Computed values

junction between InP$_{0.6875}$Sb$_{0.3125}$ and In$_{0.9375}$Ga$_{0.0625}$As, (001) orientation, at the in-plane lattice constant of GaSb | HSE06 + spin-orbit coupling | VBO (InP$_{0.6875}$Sb$_{0.3125}$ relative to In$_{0.9375}$Ga$_{0.0625}$As) 0.093 eV | calculated energy gap of In$_{0.9375}$Ga$_{0.0625}$As 0.241 eV
HoTl(110) (Pm$\bar{3}$m)/BaTiO$_3$(100) (P4mm) stack | r²SCAN+rVV10 | minimum atom–atom distance between film and substrate 2.30 Å | interfacial dipole shift -0.31 eV
crystalline WC on a-Al$_2$O$_3$, with 2 O/nm² at the interface | r²SCAN with HSE06 band edges (remark: a learned potential made the glass; doubtful) | p-type Schottky barrier 3.135 eV
ZnSnP$_2$(110) (I$\bar{4}$2d) deposited on CuBr(110) (F$\bar{4}$3m) | r²SCAN+rVV10 with dielectric-dependent hybrid r²SCAN band edges (remark: not checked against measurements) | VBO (ZnSnP$_2$ relative to CuBr) 0.47 eV | CBO (ZnSnP$_2$ relative to CuBr) -0.42 eV
Si(111) contacted by HfSi, with interfacial Sr | r²SCAN with HSE06 band edges (remark: this method failed its lab check) | n-type Schottky barrier 0.17 eV | p-type Schottky barrier 0.95 eV
BAs(110) contacted by RhSn$_2$ | r²SCAN | interfacial energy 1.27 J m-2
R-3m MgAl2Se4(0001) on P42/mnm MnF2(100) | r²SCAN+rVV10 | work of separation per unit area 0.25 J m-2 | minimum atom–atom distance between film and substrate 3.01 Å | interfacial dipole shift -0.38 eV
CuPd(110) on PtCoO2(11−20) (delafossite structure) | r²SCAN+rVV10 | interface separation energy 2.46 J m-2 | min(W$_{sep}$, 2γ_metal) 2.46 J m-2 | contact angle 75 deg | equilibrium interfacial distance d$_0$ 1.96 Å
WN(0001) (P$\bar{6}$m2)/GaP(111)B (F$\bar{4}$3m) stack | r²SCAN+rVV10 (remark: this method failed a lab check: work of separation) | work of separation per unit area 3.69 J m-2
Ga$_2$AsSb/a-Si$_{0.6}$Al$_{0.4}$N$_{1.2}$ interface | r²SCAN (remark: a learned potential made the glass; this method failed its lab check) | insulator density 2.761 g/cm^3 | insulator's high-frequency relative permittivity ε$_∞$ 3.922
substitutional Te on the Si site at the NiSi(101)/Si(111) interface, 1.95×10¹⁴/cm² | HSE (remark: an idealized interface; the same calculation in r2SCAN failed its lab check) | interface segregation energy E$_{seg}$ with respect to bulk Si -2.49 eV | energy to transfer the dopant from the NiSi interior to the interface -2.15 eV | E(impurity in NiSi) − E(impurity in Si) -0.34 eV | change in electron barrier height upon doping -0.07 eV
junction between Hg$_{0.1875}$Cd$_{0.8125}$S$_{0.0625}$Te$_{0.9375}$ and Hg$_{0.625}$Zn$_{0.3125}$Cd$_{0.0625}$Te, (001) orientation, at the in-plane lattice constant of Hg$_{0.1875}$Mg$_{0.8125}$Te | HSE06 + spin-orbit coupling | CBO (Hg$_{0.625}$Zn$_{0.3125}$Cd$_{0.0625}$Te relative to Hg$_{0.1875}$Cd$_{0.8125}$S$_{0.0625}$Te$_{0.9375}$) -0.281 eV | VBO (Hg$_{0.1875}$Cd$_{0.8125}$S$_{0.0625}$Te$_{0.9375}$ relative to Hg$_{0.625}$Zn$_{0.3125}$Cd$_{0.0625}$Te) -0.279 eV | calculated energy gap of Hg$_{0.1875}$Cd$_{0.8125}$S$_{0.0625}$Te$_{0.9375}$ 0.875 eV | calculated energy gap of Hg$_{0.625}$Zn$_{0.3125}$Cd$_{0.0625}$Te 0.315 eV
Nb(110) (Im$\bar{3}$m)/LaLuO$_3$(100) (Pnma) stack | r²SCAN+rVV10 (remark: this method failed a lab check: work of separation) | work of separation per unit area 2.00 J m-2
HfTe$_5$(010) (Cmcm)/SmRh(100) (Pm$\bar{3}$m) stack | r²SCAN+rVV10 | work of separation per unit area 1.79 J m-2 | minimum atom–atom distance between film and substrate 3.02 Å | Φ(HfTe$_5$) − Φ(SmRh) 1.18 eV
Zr$_3$AlN(001) (Cmcm) deposited on CuInTe$_2$(103) (I$\bar{4}$2d) | r²SCAN+rVV10 with HSE06 band edges (remark: this method failed a lab check: a barrier's change between two metals on one substrate) | n-type Schottky barrier 0.16 eV | p-type Schottky barrier 0.67 eV
Si(100) contacted by NbH$_2$ | r²SCAN | interfacial energy 1.01 J m-2
Ag(111) bonded to LaAlO$_3$(10$\bar{1}$0) (rhombohedral perovskite type) | r²SCAN+rVV10 (remark: this method failed a lab check: a work of adhesion's change between two substrates) | interface separation energy 0.72 J m-2 | min(W$_{sep}$, 2γ_metal) 0.72 J m-2 | contact angle 115 deg
P-3m1 Pr2O3(0001) on C2/m Sc2Si2O7(010) | r²SCAN+rVV10 | work of separation per unit area 1.59 J m-2 | minimum atom–atom distance between film and substrate 2.05 Å | interfacial dipole shift 0.20 eV
PrOCl(001) (P4/nmm)/InSb(100) (F$\bar{4}$3m) stack | r²SCAN+rVV10 | work of separation per unit area 0.21 J m-2 | minimum atom–atom distance between film and substrate 3.01 Å | interfacial dipole shift -0.37 eV
Ca(111) bonded to OsB$_2$(110) (ruthenium diboride type) | r²SCAN+rVV10 (remark: this method failed its lab check) | interface separation energy 2.94 J m-2 | min(W$_{sep}$, 2γ_metal) 1.12 J m-2 | contact angle 0 deg
MoO$_3$(100) (Pnma) deposited on TiO$_2$(110) (P4$_2$/mnm) | r²SCAN+rVV10 with HSE06 band edges | VBO (MoO$_3$ relative to TiO$_2$) -1.45 eV | CBO (MoO$_3$ relative to TiO$_2$) -1.62 eV
RbI(110) (Fm$\bar{3}$m) deposited on Bi$_4$Si$_3$O$_{12}$(110) (I$\bar{4}$3d) | r²SCAN+rVV10 with HSE06 band edges | VBO (RbI relative to Bi$_4$Si$_3$O$_{12}$) 0.55 eV
Tl(0001) bonded to B-ended AlB$_2$(0001) (aluminium diboride type) | r²SCAN+rVV10 | interface separation energy 1.45 J m-2 | min(W$_{sep}$, 2γ_metal) 0.94 J m-2 | contact angle 0 deg | equilibrium interfacial distance d$_0$ 2.54 Å
Nb(100) (Im$\bar{3}$m)/TaN(10$\bar{1}$0) (P$\bar{6}$m2) stack | r²SCAN+rVV10 | work of separation per unit area 3.84 J m-2 | minimum atom–atom distance between film and substrate 2.08 Å | Φ(Nb) − Φ(TaN) -1.69 eV
Bi$_2$Se$_3$O$_{10}$(100) (C2/c)/BiCuS$_2$(100) (Pnma) stack | r²SCAN+rVV10 | work of separation per unit area 0.33 J m-2 | minimum atom–atom distance between film and substrate 2.32 Å | interfacial dipole shift 1.00 eV
Mo(110) bonded to LiNbO$_3$(11$\bar{2}$0) (lithium niobate type) | r²SCAN+rVV10 with HSE06 band edges | n-type Schottky barrier 0.94 eV
YPt$_3$(111) (Pm$\bar{3}$m)/ScAlN$_2$(100) (Pmc2$_1$) [wurtzite (11-20)] stack | r²SCAN+rVV10 | minimum atom–atom distance between film and substrate 2.10 Å | interfacial dipole shift -0.28 eV
GaN/a-Si$_{0.6}$Nb$_{0.4}$O$_{2.2}$ interface | r²SCAN with hybrid band edges (remark: a learned potential made the glass) | VBO (GaN relative to Si$_{0.6}$Nb$_{0.4}$O$_{2.2}$) 1.855 eV
GaAs(100) (F$\bar{4}$3m) deposited on InGaP$_2$(001) (P$\bar{4}$m2) [zincblende (100)], fit 4 | r²SCAN+rVV10 with dielectric-dependent hybrid r²SCAN band edges (remark: not checked against measurements) | VBO (GaAs relative to InGaP$_2$) 0.36 eV | CBO (GaAs relative to InGaP$_2$) -0.19 eV [measured: the interface of Ga0.5In0.5P with GaAs: conduction band offset 221 meV (Ga0.5In0.5P's edge is the higher, film, lattice-matched, from well depth fitted to low-temperature absorption spectrum, infrared intersubband absorption); the interface of GaAs with Ga0.5In0.5P: valence band offset 0.3 eV (GaAs's edge is the higher, lattice-matched)]
GaP(110) (F$\bar{4}$3m)/ZnSnP$_2$(110) (I$\bar{4}$2d) stack | r²SCAN+rVV10 | work of separation per unit interface area 1.95 J m-2 | d$_{min}$ across the interface 2.35 Å | potential step due to the interface dipole 0.06 eV
vertical Sb$_2$Te$_2$Se/HfSe$_2$ heterostructure of monolayers | r²SCAN+rVV10 with HSE06 band edges (remark: this method failed a lab check: barrier for holes) | VBO (HfSe$_2$ relative to Sb$_2$Te$_2$Se) -0.594 eV
vertical SnSe$_2$/HfNCl heterostructure of monolayers | HSE06 with r²SCAN's spin-orbit shift | calculated energy gap of HfNCl 3.373 eV | calculated energy gap of SnSe$_2$ 1.452 eV